crystal, system, theory, remark, result
a free-standing (100) film of 6 cation layers cut from antipolar orthorhombic (Pbca) ZrO2, "indexed on a 10.1 × 5.3 × 5.1 Å cell, with 2 × (O replaced by NH) on each face per 27 Å² cell", HSE06 on r2SCAN+rVV10 geometries, this method missed its lab check; sensitive to the arrangement of H; the k-mesh can miss a band edge, E_vac − E_VBM(bulk) averaged over both surfaces 6.99 eV
"substrate-free ultrathin film of anatase-type TiO2 (parent space group I41/amd, (001) orientation, 2 cation layers)", bare surfaces, r2SCAN+rVV10, the same calculation in HSE06 missed its lab check; the k-mesh can miss a band edge, E_vac − E_VBM(bulk) averaged over both surfaces 6.65 eV
a free-standing (011) film of 5 cation layers cut from polar orthorhombic (Pmn21) HfO2, "indexed on a 3.4 × 5.1 × 3.8 Å cell, bare, faces named by its polarization as cut", one-shot HSE06 on r2SCAN+rVV10 orbitals and geometries, "not checked against measurements; the film left that phase as it relaxed, and what it became depends on the search; the k-mesh can miss a band edge", ionization potential of the positively poled surface 7.53 eV; ionisation energy I of the surface with negative bound charge 7.53 eV; depth of the conduction band minimum below the vacuum level of the positive polar face 2.06 eV; electron affinity of the negative polar surface 2.06 eV; calculated E_gap (counting any surface states) 5.47 eV
unsupported (010) nanosheet comprising 6 cationic layers of m-Hf0.5Zr0.5O2 (P21/c), "Hf and Zr planes interleaved one by one, +3% applied biaxial strain, both faces bare", one-shot HSE06 on r2SCAN+rVV10 orbitals and geometries, this method missed its lab check; the k-mesh can miss a band edge, "IP (bulk VBM, higher-vacuum-level side) 8.95 eV; depth of the bulk valence band maximum below the lower of the two surface vacuum levels 8.87 eV"